Calculated properties

crystal & system & functional & remark & O 1s chemical shift in binding energy, referenced to the average of all O sites in the defect-free film [eV] \\
\hline
low-density amorphous InGaZnO$_{4}$ (5.53 g/cm³) & O atom (neighbours Zn at 1.96 Å (which has 4 O), In at 2.08 Å (4 O), In at 2.13 Å (5 O), In at 2.46 Å (5 O); 2.51 Å from the defect) at an O vacancy (charge +2; the missing O was bonded to 1 In, 1 Ga and 1 Zn; nearest metals Ga at 2.0 Å, Zn at 2.1 Å, In at 2.3 Å, Ga at 2.6 Å and Ga at 3.3 Å) & r2SCAN ΔSCF & not checked against measurements; a learned potential made the glass; includes a lasting rearrangement of the glass; without the cell's charged background, about 0.2 eV higher per unit of positive charge & 0.56 \\